DFT results

Within r2SCAN meta-GGA, Sr2Pt3Cu (R-3m) is found to have a DOS at EF with SOC of 0.53 per eV per atom.
Within r2SCAN meta-GGA, Ta2IrGa3 (P6_3/mmc, hexagonal) is found to have a DOS at EF with SOC of 0.42 per eV per atom.
Sr4SnRuO8 (P4/mmm, tetragonal) was studied in r2SCAN meta-GGA, where its DOS at EF with SOC equals 0.17 per eV per atom.
Ag5Au4Zn2 (P2/m, monoclinic) was studied in r2SCAN meta-GGA, where its DOS at EF with SOC equals 0.25 per eV per atom.
CaYSb (I4/mmm, tetragonal) was studied in r²SCAN+rVV10, where its DOS at EF with SOC equals 0.55 per eV per atom.
AuAl (Pnma, orthorhombic) was studied in r2SCAN meta-GGA, where its DOS at EF with SOC equals 0.24 per eV per atom.
V2NiPt8 (Immm, orthorhombic) was studied in r2SCAN meta-GGA, where its DOS at EF with SOC equals 0.51 per eV per atom and its cohesive energy Ec including the spin-orbit interaction equals 5.32 eV per atom.
Within r2SCAN meta-GGA, HfIrGa (P-62m) is found to have a DOS at EF with SOC of 0.24 per eV per atom.
Co21B6Sb2 (Fm-3m, cubic) was studied in r2SCAN meta-GGA, where its DOS at EF with SOC equals 0.88 per eV per atom.
Mn2IrN (P-6m2, hexagonal) was studied in r2SCAN meta-GGA, where its DOS at EF with SOC equals 0.49 per eV per atom and its cohesive energy Ec including the spin-orbit interaction equals 4.80 eV per atom.
Within r2SCAN meta-GGA, Ni2HfGa (P6_3/mmc, hexagonal) is found to have a DOS at EF with SOC of 0.57 per eV per atom.
Within r2SCAN meta-GGA, Ca5Au2Zn (I4/mcm, tetragonal) is found to have a DOS at EF with SOC of 0.69 per eV per atom.